[LDA] Mn2P (dimanganese phosphide) (No. 140), [001]–[110] shear strain: +3.6% (remark: without LO-TO splitting): ω_max(Γ) = 531 cm-1
[HSE] Y4Au3Li (No. 123), +1.2% (001) biaxial strain (remark: without LO-TO splitting): ω_max(Γ) = 327 cm-1